First-principles data

We ran MACE-MPA-0 (machine-learned potential) on ZnPb$_3$Se$_2$Te$_2$ [Cmmm] and found that its frequency of the lowest Γ-point optical mode (negative values denote imaginary frequencies) is -67.83 cm⁻¹.
When CaPt$_2$ZnGe [P4/nmm] is calculated with HSE06, the frequency of the lowest Γ-point optical mode (negative values denote imaginary frequencies) is 50.48 cm⁻¹.
We ran HSE06 on NbCu$_2$ [I4/mmm] and found that its frequency of the lowest Γ-point optical mode (negative values denote imaginary frequencies) is 150.5 cm⁻¹.
When Ca$_6$Al$_2$O [Fm$\bar{3}$m] is calculated with SevenNet-l3i5 (machine-learned potential), the frequency of the lowest Γ-point optical mode (negative values denote imaginary frequencies) is -86.38 cm⁻¹.
We ran MACE-MPA-0 (machine-learned potential) on Mg3TaAu4 [P4/mmm] and found that its frequency of the lowest Γ-point optical mode (negative values denote imaginary frequencies) is 42.89 cm⁻¹.
When InB$_3$N$_4$ [Amm2] is calculated with GFN1-xTB (tight binding) (remark: doubtful: it relaxed to a cell whose proportions differ from the given one's by over 8%), the frequency of the lowest Γ-point optical mode (negative values denote imaginary frequencies) is 50.02 cm⁻¹.
When Pb$_6$SiGeO$_2$ [P4/mmm] is calculated with SevenNet-l3i5 (machine-learned potential), the frequency of the lowest Γ-point optical mode (negative values denote imaginary frequencies) is -128.9 cm⁻¹.
We ran PET-MAD-S 1.6 (machine-learned potential) on CaWSe4 [I41/a] and found that its frequency of the lowest Γ-point optical mode (negative values denote imaginary frequencies) is 41.00 cm⁻¹.
When YSn$_2$ [P6/mmm] is calculated with PBEsol, the frequency of the lowest Γ-point optical mode (negative values denote imaginary frequencies) is 35.10 cm⁻¹.
When Cu$_3$Ag$_2$Zn [Cmmm] is calculated with MACE-MPA-0 (machine-learned potential) (remark: doubtful: it relaxed to a cell whose proportions differ from the given one's by over 8%), the frequency of the lowest Γ-point optical mode (negative values denote imaginary frequencies) is 60.06 cm⁻¹.
We ran SevenNet-0 (machine-learned potential) on HfIrAg [Cmcm] (remark: doubtful: it relaxed to a cell whose proportions differ from the given one's by over 8%) and found that its frequency of the lowest Γ-point optical mode (negative values denote imaginary frequencies) is 20.77 cm⁻¹.
We ran MACE-MPA-0 (machine-learned potential) on Li2ZnSnS4 [P-42c] and found that its frequency of the lowest Γ-point optical mode (negative values denote imaginary frequencies) is 73.82 cm⁻¹.